Simulation summary

Calculations on a neutral vacancy on the tellurium sublattice (V_Te) (site 1 of 5) in ordered MoS₀.₇₅Te₁.₂₅ (space group No. 6) (24-atom supercell, referenced to the pure elements) with PET-OMat-S (machine-learned potential) (remark: doubtful: it includes the strain energy of another functional's geometry) yield a formation enthalpy of 2.33 eV.

With LDA, we obtain for a neutral vacancy on the silver sublattice (V_Ag) in Na-Ag-In compound Na₃AgIn₂ (space group No. 227) (24-atom supercell, referenced to the pure elements) (remark: doubtful: it includes the strain energy of another functional's geometry) a formation enthalpy of 0.83 eV.

Calculations on a neutral interstitial copper atom (Cuᵢ) in lithium yttrium sulfide LiYS₂ (space group No. 166) (28-atom supercell, referenced to the pure elements) with GGA-PBEsol yield a formation enthalpy of 1.29 eV.

With r²SCAN, we obtain for a neutral Nb vacancy in NbSi2 (space group P3212) (27-atom cell, Nb-rich) a formation enthalpy of 4.23 eV.